Calculated properties

| Crystal | Case | Theory | Remark | Result |
|---|---|---|---|---|
| amorphous GaZnO_x (Ga/Zn = 1/1) | Zn atom (bonded to 4 O at 1.94 to 2.03 Å), defect-free, melt-quenched sample 5 | r2SCAN with semicore states | such values missed their lab check; a learned potential made the glass; the sign means little, as η is near 1 | quadrupole coupling C_Q of ⁶⁷Zn -17.4 MHz |
| amorphous GaZnO_x (Ga/Zn = 2/1) | Zn atom (bonded to 4 O; 3.82 Å from the defect) at interstitial H (charge -1; as H on metal; nearest metals Ga at 1.6 Å, Ga at 2.0 Å, Ga at 2.5 Å, Ga at 3.1 Å and Zn at 3.4 Å) | LAK on r2SCAN geometries | such values missed their lab check; a learned potential made the glass; usually not the lowest form at this charge | quadrupole coupling C_Q of ⁶⁷Zn -13.5 MHz |
| amorphous InGaZnO4 of low density (5.53 g/cm³) | Zn atom (bonded to 5 O; 2.88 Å from the defect) at two interstitial H from a split H2 (charge 0; as one H on metal and a hydroxyl; the metals nearest to either H are Zn at 1.6 Å, Ga at 2.4 Å, Zn at 2.5 Å, Ga at 2.6 Å and Zn at 2.7 Å) | LAK on r2SCAN geometries | such values missed their lab check; a learned potential made the glass; the sign means little, as η is near 1 | quadrupole coupling C_Q of ⁶⁷Zn -17.4 MHz |
| amorphous InZnO_x (In/Zn = 1/2) | Zn atom (bonded to 4 O; 3.32 Å from the defect) at interstitial H (charge -1; as H on metal; nearest metals In at 1.9 Å, In at 2.0 Å, Zn at 2.8 Å, In at 2.9 Å and Zn at 3.1 Å) | LAK on r2SCAN geometries | such values missed their lab check; a learned potential made the glass; usually not the lowest form at this charge | quadrupole coupling C_Q of ⁶⁷Zn -20.7 MHz |
| amorphous InZnO_x (In/Zn = 1/5) | Zn atom (bonded to 4 O; 2.40 Å from the defect) at interstitial H (charge -1; as H on metal; nearest metals Zn at 1.6 Å, Zn at 1.7 Å, Zn at 2.4 Å, Zn at 2.5 Å and In at 3.1 Å) | HSE06 on r2SCAN geometries | such values missed their lab check; a learned potential made the glass; usually not the lowest form at this charge | quadrupole coupling C_Q of ⁶⁷Zn -27.6 MHz |
| amorphous InZnO_x (In/Zn = 1/3) | Zn atom (bonded to 4 O at 1.95 to 2.16 Å), defect-free, melt-quenched sample 5 | LAK on r2SCAN geometries | such values missed their lab check; a learned potential made the glass | quadrupole coupling C_Q of ⁶⁷Zn 26.5 MHz |
| amorphous GaZnO_x (Ga/Zn = 1/5) | Zn atom (bonded to 5 O; 2.64 Å from the defect) at interstitial H (charge +1; as a hydroxyl; nearest metals Zn at 2.4 Å, Zn at 2.5 Å, Zn at 2.5 Å, Zn at 2.6 Å and Zn at 2.8 Å) | DFT-r2SCAN | such values missed their lab check; a learned potential made the glass; includes a lasting rearrangement of the glass | quadrupole coupling C_Q of ⁶⁷Zn 10.4 MHz; field-gradient asymmetry η 0.28 |
| amorphous 3:1:2 indium-gallium-zinc oxide | Zn atom (neighbours O at 1.88, 1.92 and 1.94 Å; H at 1.85 Å; nearest metal Ga at 2.88 Å; 1.85 Å from the defect) at an O vacancy holding one H (charge +1; as H on metal; the missing O was bonded to 1 In and 2 Zn; nearest metals Zn at 1.9 Å, Zn at 2.0 Å, In at 2.1 Å, In at 3.3 Å and Ga at 3.4 Å) | DFT-r2SCAN | such values missed their lab check; a learned potential made the glass; the sign means little, as η is near 1 | quadrupole coupling C_Q of ⁶⁷Zn 24.0 MHz; field-gradient asymmetry η 0.89 |
| amorphous In-Zn oxide (In:Zn = 2:1) | Zn atom (bonded to 4 O; 3.86 Å from the defect) at an O vacancy (charge 0; the missing O was bonded to 3 In; nearest metals In at 1.3 Å, In at 1.7 Å, In at 3.4 Å, Zn at 3.5 Å and In at 3.5 Å) | DFT-r2SCAN | such values missed their lab check; a learned potential made the glass; the structure isn't a minimum in HSE06; it may ionize in a larger cell; includes a lasting rearrangement of the glass | quadrupole coupling C_Q of ⁶⁷Zn 17.1 MHz; field-gradient asymmetry η 0.66 |
| amorphous 2:1:3 indium-gallium-zinc oxide | Zn atom (bonded to 5 O; to 4 O without the defect; 1.94 Å from the defect) at an O vacancy (charge +2; the missing O was bonded to 1 In and 3 Zn; nearest metals Zn at 1.9 Å, Zn at 2.1 Å, In at 2.5 Å, Zn at 2.6 Å and Zn at 3.1 Å) | DFT-r2SCAN | such values missed their lab check; a learned potential made the glass | quadrupole coupling C_Q of ⁶⁷Zn 24.0 MHz; field-gradient asymmetry η 0.38 |
| amorphous 1:3:6 indium-gallium-zinc oxide | Zn atom (bonded to 4 O; 3.88 Å from the defect) at an O vacancy with one H 4.2 Å away (charge -1; as H on metal; the missing O was bonded to 1 Ga and 3 Zn; the metals nearest to the vacant site are Zn at 1.4 Å, Zn at 1.4 Å, Zn at 1.6 Å, Zn at 3.4 Å and Zn at 3.4 Å) | LAK on r2SCAN geometries | such values missed their lab check; a learned potential made the glass; metals trap two of the electrons, and in HSE06 such forms are almost never as stable as charge +1 | quadrupole coupling C_Q of ⁶⁷Zn 19.3 MHz |
| amorphous 1:1:4 indium-gallium-zinc oxide | Zn atom (bonded to 4 O; 3.97 Å from the defect) at an O vacancy (charge 0; the missing O was bonded to 1 In and 2 Zn; nearest metals Zn at 1.6 Å, Zn at 1.7 Å, In at 1.8 Å, Zn at 2.8 Å and In at 3.0 Å) | LAK on r2SCAN geometries | such values missed their lab check; a learned potential made the glass; the sign means little, as η is near 1 | quadrupole coupling C_Q of ⁶⁷Zn -12.6 MHz |
| amorphous GaZnO_x (Ga/Zn = 1/2) | Zn atom (bonded to 4 O; 2.60 Å from the defect) at interstitial H (charge -1; as a hydroxyl; nearest metals Zn at 2.2 Å, Zn at 2.4 Å, Zn at 2.5 Å, Zn at 2.6 Å and Zn at 2.7 Å) | DFT-r2SCAN | such values missed their lab check; a learned potential made the glass; metals trap two of the electrons, and in HSE06 such forms are almost never as stable as charge +1; includes a lasting rearrangement of the glass | quadrupole coupling C_Q of ⁶⁷Zn 35.8 MHz; field-gradient asymmetry η 0.29 |
| amorphous InZnO_x (In/Zn = 1/1) | Zn atom (bonded to 5 O; to 4 O without the defect; 3.45 Å from the defect) at an O vacancy with one H 4.6 Å away (charge -1; as H on metal; the missing O was bonded to 3 In and 1 Zn; the metals nearest to the vacant site are In at 1.7 Å, In at 2.3 Å, In at 2.5 Å, In at 2.5 Å and Zn at 3.5 Å) | DFT-r2SCAN | such values missed their lab check; a learned potential made the glass; it may ionize in a larger cell; metals trap two of the electrons, and in HSE06 such forms are almost never as stable as charge +1 | quadrupole coupling C_Q of ⁶⁷Zn -8.5 MHz; field-gradient asymmetry η 0.68 |
| amorphous 5:1:6 indium-gallium-zinc oxide | Zn atom (neighbours O at 1.99, 2.01 and 2.12 Å; H at 1.87 Å; nearest metal Zn at 2.64 Å; 1.87 Å from the defect) at an O vacancy with one H 2.1 Å away (charge -1; as H on metal; the missing O was bonded to 2 In and 2 Zn; the metals nearest to the vacant site are In at 1.4 Å, Zn at 2.2 Å, Zn at 2.6 Å, Zn at 2.7 Å and In at 2.7 Å) | HSE06 on r2SCAN geometries | such values missed their lab check; a learned potential made the glass; the structure isn't a minimum in HSE06; it may ionize in a larger cell; metals trap two of the electrons, and in HSE06 such forms are almost never as stable as charge +1 | quadrupole coupling C_Q of ⁶⁷Zn -18.6 MHz; field-gradient asymmetry η 0.39 |
| amorphous In-Ga-Zn oxide (In:Ga:Zn = 1:1:2) | Zn atom (bonded to 4 O; 3.89 Å from the defect) at an O vacancy holding two H (charge 0; as two H on metals; the missing O was bonded to 1 In, 1 Ga and 2 Zn; nearest metals In at 2.1 Å, Zn at 2.1 Å, Zn at 2.1 Å, Ga at 2.5 Å and Zn at 3.4 Å) | LAK on r2SCAN geometries | such values missed their lab check; a learned potential made the glass | quadrupole coupling C_Q of ⁶⁷Zn 23.1 MHz |